- BiIO6 in #146: optB86b-vdW density 5.90 g cm⁻³, energy relative to competing phases 307 meV per atom